- Th(SeO$_3$)$_2$ in C2/c: r2SCAN, of the electrons alone, at long wavelengths refractive index 1.902, birefringence Δn 0.212
- KIr2As2 in I4/mmm: r²SCAN ρ$_{calc}$ 8.79 g/cm3, atomization energy per atom 4.71 eV/atom, electronic DOS g(E$_F$) 0.25 per eV per atom
- CuCoO(PO4) in C2/c: r2SCAN+U E$_{form}$ -1.64 eV/atom
- MnTa$_2$O$_6$ in P4$_2$/mnm: GGA-PBE largest atomic magnetic moment 4.03 μB, saturation magnetisation μ_0M_s 0.00 T, FM stabilisation energy against the most favourable competing order -16 meV per magnetic atom